Computed values

Formula; System; Functional; Remark; Result
beta-silicon nitride; point defect Pt_{i}, total magnetic moment 0 μB for q = +2 and 1 μB for q = +1; HISS; "the spin is unsure; a lower electronic state was found; such values missed their lab check"; "E_em^vert (e⁻ capture, initial q = +2) 4.14 eV; Franck-Condon photoionization energy for electron release from charge +1 6.41 eV; vertical luminescence energy for valence-band hole capture, initial defect charge +1 0.21 eV; vertical optical ionization energy, hole to the valence band, initial charge state +2 2.49 eV"
gas-phase ion-pair formation e⁻ + iPr → C3H6⁺ + H⁻ + e⁻; parent molecule: isopropyl radical; ωB97M-V//ωB97X-D3(BJ); not checked against measurements; thermodynamic threshold energy at 0 K 10.22 eV
gas-phase reaction ZnMe2(PH3) → ZnMe2 + PH3; -; r²SCAN-D4//PBE0-D3(BJ); "not checked against measurements; a ligand is only loosely held"; reaction enthalpy for bond cleavage at 298 K 8.6 kJ mol⁻¹
HfF4(100); reaction Hf(CH3)* + F* + Al(CH3)3(g) → Hf(CH3)2* + AlF(CH3)2(g) at a top Hf atom (originally bonded to 6 F), 1.52 nm² cell; HSE06-D3(BJ)//r²SCAN+rVV10; not checked against measurements; ligand uptake energy (negative = exothermic) 0.44 eV
reaction AlFI(g) + e⁻ → AlI(g) + F⁻(g); -; CCSD(T)//ωB97X-D3(BJ); not checked against measurements; thermodynamic threshold energy at 0 K 1.37 eV
interstitial O at the asymmetric 70° grain boundary (10 -6 -4 1)/(8 -6 -2 -9) in hcp Ru; site ranked 3 of 137 from the most stable by a learned potential, 0.99 solute atoms per nm²; DFT (PBEsol); not checked against measurements; binding energy relative to the solute's most stable bulk Ru site, negative when bound -2.52 eV
the gas-phase dissociative electron attachment e⁻ + HfCl3(O2CH) → HfCl2(O2CH) + Cl⁻; -; ωB97M-V//ωB97X-D3(BJ); not checked against measurements; thermodynamic threshold energy at 0 K 1.59 eV
H_i point defect near the interface of a-HfO2 on a-In2O3; 2.1 Å inside a-In2O3 from interface 2, coordinated by 1 O (q = +1) or 1 In (q = -1); hybrid DFT (HSE06); "one site in one model; one charge is only metastable; includes a wider rearrangement of the stack; not converged with the cell's size; its depth differs with its charge; this method missed its lab check"; "(+1/-1) charge transition level above the VBM of amorphous In2O3 3.70 eV; E_CBM(a-In2O3) − ε(+1/-1) -1.66 eV; (+1/-1) charge transition level above the VBM of amorphous HfO2 3.73 eV; E_CBM(a-HfO2) − ε(+1/-1) 1.82 eV"